La3Al5O12 in Ia-3d, ion: H, by: interstitial, directions: 3
functional: a learned potential (on structures that it relaxed and DFT didn't)
energy barrier for interstitial hydrogen migration in three dimensions from a machine-learned interatomic potential: 0.445 eV

CaFe2O4-type Y2SrO4, ion: H, by: interstitial, directions: 3
functional: a learned potential (on structures that it relaxed and DFT didn't)
remark: here with no correction for the supercell's size
energy barrier for interstitial hydrogen migration in three dimensions from a machine-learned interatomic potential: 0.882 eV

ZrMgO3 in R3c, No. 161, ion: H, by: interstitial, directions: 3
functional: a learned potential (on structures that it relaxed and DFT didn't)
energy barrier for interstitial hydrogen migration in three dimensions from a machine-learned interatomic potential: 0.718 eV